Computed values

At the WC level, Cs$_{4}$AgInH$_{8}$ (Cmmm) shows a volume of 25 Å³ per atom.

At the r2SCAN level, Sr$_{2}$SbPO$_{6}$ (Fm$\bar{3}$m) shows a volume of 12 Å³ per atom.

At the PW91 level, InGaO$_{3}$ (R3c) (under biaxial strain of +3% in the (11$\bar{2}$0) plane, other dimensions fixed) shows a mean electron effective mass of 0.12 electron masses.

According to PBE, V$_{3}$WO$_{8}$ (P1) (at the lattice parameters of Hf$_{3}$WO$_{8}$) has a largest spin moment on one atom of 1.418 μB.

According to LDA, LaThRu6B4 (P6/mmm) (-3% biaxial strain in the (10-10) plane, other dimensions held) has a density of states within about 0.4 eV of the Fermi level of 0.671 states/eV per atom.

At the WC level, CdZrN2 (R-3m) shows a mean electron effective mass of 0.80 electron masses.

According to PET-OMAD-S (machine-learned potential), Si$_{2}$CGe (P3m1) (-1.5% biaxial strain parallel to (0001)) has a volume of 15 Å³ per atom.

At the PBEsol level, pyrochlore In$_{2}$Mn$_{2}$O$_{7}$ (ISPIN = 1) shows a volume of 10 Å³ per atom.

At the r2SCAN+D3(BJ) level, Zr3TiGaAl3 (Pm) shows a calculated band gap of 0.0 eV.

According to SevenNet-0 (machine-learned potential), TaFe$_{2}$ (Fd$\bar{3}$m) has a volume of 13 Å³ per atom.

At the r2SCANh level, I-gold(I) bromide shows a calculated smallest direct gap of 2.692 eV.

According to MACE-MPA-0 (machine-learned potential), C$_{5}$Si$_{9}$ (R3m) has a bulk modulus of 145 GPa.